{"compound": "ordered SrTe0.75S0.25", "space_group": "Pm-3m", "method": "PBE+D3(BJ)", "remark": "doubtful: it includes the strain energy of another functional's geometry", "formation energy referenced to the Fm-3m phases of SrS and SrTe [meV atom⁻¹]": 61.61}
{"compound": "ordered SrTe0.5S0.5", "space_group": "P4/mmm", "method": "PBE+D3(BJ)", "remark": "doubtful: it includes the strain energy of another functional's geometry", "formation energy referenced to the Fm-3m phases of SrS and SrTe [meV atom⁻¹]": 90.26}